Simulation summary

At the r2SCAN+rVV10//rev-vdW-DF2 level, the reaction Ru(C6H6)(chd)* → Ru(cyclo[CCHCHCHCHCH])(chd)* + H* on Ru(0001) precovered with 3.8 NH per nm² (1.59 nm² cell, chd: 1,3-cyclohexadiene) (remark: the same calculation in rev-vdW-DF2 missed its lab check on clean surfaces' barriers; any barrier to entering the layer is left out) shows a TS energy vs. gas-phase reactant of -0.64 eV.

At the RPBE//rev-vdW-DF2 level, *CH3OH → *CH2OH + *H on Mo(110) predosed with fluorine to 7.1 atoms nm⁻² (1.12 nm² surface supercell) (remark: the barrier may be too high, as the path starts above the reactants' lowest state; the layer rearranges into a higher form than its reference, and a lower one may exist; any barrier to entering the layer is left out) shows a TS energy vs. gas-phase reactant of 1.02 eV.